DFT results

Task: estimate the rev-vdW-DF2 on r2SCAN+rVV10 geometries result for the reaction Si-O + NH3 → Si-NH2 + H-O of one molecule with one Si-O bond in amorphous SiO2 with one OH group to six Si (modelled as Si36O75H6) (at one 1.61 Å bond picked as typical, with the attacked Si bonded to 4 O, and the leaving O to 2 Si at an angle of 134° to the bond) (remark: the same calculation in r2SCAN+rVV10 missed its lab check on reaction energies; the glass is a bond-switching model).
Answer: reaction energy ΔE referenced to the isolated molecule and the bare glass, negative if favorable 0.93 eV

Task: estimate the r2SCAN+rVV10 result for an inhibitor layer of octylphosphonic acid (bound by OctPO3H2 + OH* → PC8H18O3* + H2O) on a-SiO₂ with an OH site density of 4.1 sites/nm² (lateral cell area: 1.45 nm²) (remark: this method missed its lab check on layers' densities and losses; one patch of a glass that a learned potential made; the slab has a lower form).
Answer: saturation coverage θ_sat (filled until no sites remain or further molecules gain over 0.6 eV less than the first) 4.1 molecules per nm²